Calculated properties

ullmannite-type PdSbS (P213), (001) surface, 12.5 Å film / PBEsol / CBM depth below vacuum: 4.79 eV
TiVN$_2$ (P4/mmm) / PBEsol / lattice constant a: 2.925 Å / lattice parameter c: 4.145 Å / density: 5.937 g/cc / average nearest-neighbor distance: 2.068 Å / smallest interatomic separation: 2.068 Å
InAl2Sb3 (Imm2) / HSE06@PBE / calculated lowest direct bandgap: 1.444 eV
gallium(III) phosphide, Si-on-P substitution, 1 out of 16 / PBEsol / lattice constant a: 5.444 Å / average distance from the impurity site to the 4 nearest atoms: 2.363 Å / volume change per atom: 0.457 %
YAl$_3$N$_4$ (Cm) / PET-OMAD-S (machine-learned potential) / ΔH$_f$: -1.34 eV atom⁻¹
Hf$_2$CN (C2/m) / PBE / lattice constant a: 12.30 Å / b: 3.208 Å / lattice parameter c: 11.10 Å / cell angle beta (conventional cell): 116.8 °
ordered Sc$_{0.5}$In$_{0.25}$Ga$_{0.25}$N (Pmm2), C-on-N substitution (site 1 of 4), 1 out of 16 / PBE / lattice constant a: 3.220 Å / b: 4.553 Å / lattice parameter c: 6.344 Å / average distance from the impurity site to the 6 nearest atoms: 2.285 Å / volume change per atom: 0.756 %
ordered Hf$_{0.5}$Ti$_{0.5}$O$_2$ (C2/m), (001) facet, film 12.9 angstroms in thickness / r2SCAN / CBM depth below vacuum: 3.43 eV